Calculated properties

Calculations on the La-Cu pair (La_Hf–Cuᵢ) in m-hafnium oxide (q = -1, S = 1/2, approximately C1 symmetry) with PBEsol on HSE06 geometries (remark: this charge is never the stable one) yield a total copper spin population of 0.26 electrons, a total hafnium spin population of 0.35 electrons, a total lanthanum spin population of 0.00 electrons and a total oxygen spin population of 0.39 electrons.